Simulation summary

formula	space group	theory	result
TaCs7O6	Ibam	r²SCAN+rVV10	shortest Ta–O distance 1.86 angstrom; shortest Cs–O distance 2.87 angstrom
C10H10CuN4O6	P21/c	r²SCAN+rVV10	shortest O–H distance 0.97 angstrom; shortest C–H distance 1.08 angstrom; shortest C–O distance 1.24 angstrom; minimum N–N interatomic distance 1.32 angstrom; shortest C–N distance 1.33 angstrom; shortest Cu–N distance 1.95 angstrom
Ba6SrPt	C2/m	r2SCAN meta-GGA	shortest Ba–Pt distance 3.05 angstrom; shortest Ba–Sr distance 4.38 angstrom
AmTl2P4O12	I-4	r2SCAN meta-GGA	shortest P–O distance 1.48 angstrom; shortest Am–O distance 2.56 angstrom; shortest Tl–O distance 2.88 angstrom
Al2Pd6La3	Im-3m	r2SCAN meta-GGA	shortest Pd–Al distance 2.63 angstrom; shortest La–Pd distance 3.10 angstrom
AuScSi	Pnma	r2SCAN meta-GGA	shortest Au–Si distance 2.50 angstrom; shortest Sc–Si distance 2.79 angstrom
B2 PtSc	Pm-3m	r2SCAN meta-GGA	shortest Sc–Pt distance 2.84 angstrom
Ta2LaO5N	P21	r2SCAN meta-GGA	shortest Ta–N distance 1.86 angstrom; shortest Ta–O distance 1.91 angstrom; shortest La–O distance 2.41 angstrom